Calculated properties

With r²SCANh, we obtain for Hf2(CN2)F6 (space group I222) a theoretical min. direct gap of 4.78 eV, a theoretical band gap including spin-orbit coupling of 4.51 eV, a mass per unit volume of 6.85 g/cm³ and a formation energy with respect to competing phases of 65 meV per atom.
With r²SCAN, for the best-conducting or the mean polarisation, we obtain for ZnSc8Hf3Ti4N16 (space group R3m) a lowest plasmon energy ħω_p (highest-conductivity or averaged polarization) of 1.93 eV.
Calculations on the (101) surface of Cd3Te2S (space group Cc) with r²SCAN yield a surface energy σ of 0.3 J/m².
With GGA-PBEsol, we obtain for Sr2C3 (space group I-43d) (wavelength: 633, thickness: 10) a power reflection coefficient at 633 nm of 64 %, a plasmonic FOM (−Re ε/Im ε) at 633 nm of 1.69, a lightness in CIE L*a*b* colour space of 56, an a* (+ red, − green) of 57, a colour coordinate b* of 41 and a C* of 70.
Calculations on BeGeP2 (space group P-4m2) with r²SCAN yield a formation enthalpy of -0.3 eV/atom.
Calculations on LiTiB4 (space group P6/mmm) with r²SCAN yield a bulk modulus B of 145 GPa.
Calculations on (OF2)(SF6) (space group P21) with r²SCAN+rVV10 yield a net magnetization of 0.0 μB/atom.
Calculations on Ni2Pd5 (space group I4/mmm) with r²SCAN yield a net magnetization of 0.5 μB/atom.
Calculations on UTaC2 (space group R-3m) with r²SCAN yield a bulk modulus B of 224 GPa.
With rev-vdW-DF2, we obtain for ZnIn2SnAs4 (space group I-42m) a net magnetization of 0.0 μB/atom.
With HSE06, we obtain for Tl2Sr2Pb2Mg3Ge4S16 (space group I-42d) a net magnetization of 0.0 μB/atom.
With r²SCAN+rVV10, we obtain for PbPtSe3 (space group R-3) a κ_lat along the a axis at 300 K from the phonon Boltzmann equation in r2SCAN of 2.71 W/mK, a lattice thermal cond. κ_latt ∥ b (T = 300 K, r2SCAN, Boltzmann eq.) of 2.71 W/mK, a r2SCAN BTE lattice thermal conductivity along c at 300 K of 1.21 W/mK, a MFP below which phonons contribute 50% of κ_lat at 300 K (r²SCAN, BTE) of 42.5 nm, a mean κ_lat at 300 K with no phonon–isotope scattering (r2SCAN phonon BTE) of 2.23 W/mK and a four-phonon contribution to the total scattering rate of heat-carrying phonons at 300 K (BTE, r2SCAN) of 7.0 %.
With r²SCAN, we obtain for Cr3C2N (space group P-62m) a bulk modulus B of 373 GPa.
Calculations on Sr2La3Nb3O14 (space group P21) with r²SCAN yield a formation enthalpy of -3.4 eV/atom.
With derived from AMSET without the carriers' screening of phonons (r²SCAN's bands fitted to HSE06's, with spin-orbit coupling), and from the phonons' Boltzmann equation (r²SCAN+U), we obtain for Mg2Ni3O8 (space group C2/m) a peak p-type ZT at 600 K with the lattice thermal conductivity scaled from 300 K of 0.020.
With r²SCAN, we obtain for Rh4Pd5Ge (space group P4/m) a net magnetization of 0.0 μB/atom.